First-principles data

Calculations on a (112̄0) slab in vacuum with 10 cation layers cleaved from bulk wurtzite ZnO (space group P6_3mc) (HF adsorbed on both faces, 1 per 29 Å² on each) with r2SCAN on r2SCAN+rVV10 geometries (remark: not checked against measurements; sensitive to the arrangement of H) yield a magnitude of the difference between its faces' vacuum levels of 0.01 eV. With r2SCAN molecular dynamics, we obtain for the recoil ejection of O from the surface of pristine (100) facet of MgO (kick 25° from the outward normal at a random open azimuth to the O atom, which has 5 O-Mg bonds to the surface and is outermost, 1.41 nm² cell at 0 K, one trajectory after a recoil of 13.17 eV) a force pulling the O back (at 43.91 fs) of 1.05 eV/Å, a force pulling the O back (at 54.09 fs) of 0.66 eV/Å and a force pulling the O back (at 64.94 fs) of 0.39 eV/Å.